Simulation summary

TaRuCoAl in P4mm was studied in r2SCAN meta-GGA, where its min. optical phonon freq. at Γ (imag. as negative) equals 144.1 1/cm.

hexagonal cadmium(II) telluride (-2% equibiaxial strain in (0001)) was studied in DFT (PBE), where its min. optical phonon freq. at Γ (imag. as negative) equals 25.81 1/cm.

Na2ZnHfO4 in C2/m, No. 12 (+3.6% shear, axes [010] and [100]) was studied in r2SCAN meta-GGA, where its min. optical phonon freq. at Γ (imag. as negative) equals 106.6 1/cm.

Cd4SSe2Te in P3m1, No. 156 (+1% equibiaxial strain in (0001)) was studied in DFT (PBEsol), where its min. optical phonon freq. at Γ (imag. as negative) equals 22.77 1/cm.

cubic gallium(III) arsenide (uniaxially strained by -1% along [111]) was studied in GFN1-xTB (tight binding), where its min. optical phonon freq. at Γ (imag. as negative) equals 213.6 1/cm.

Within CHGNet 0.3.0 (machine-learned potential), zinc selenate in P2/c, No. 13 is found to have a min. optical phonon freq. at Γ (imag. as negative) of 89.87 1/cm.

Within PET-MAD-S 1.6 (machine-learned potential), Sc2PBr in P4/mmm (at 12 GPa) is found to have a min. optical phonon freq. at Γ (imag. as negative) of 103.7 1/cm.

Hf3S4Se2 in P-3m1, No. 164 (ε_biax = +2% in the (0001) plane, all other strains zero) was studied in PBE+D3(BJ), where its min. optical phonon freq. at Γ (imag. as negative) equals 19.17 1/cm.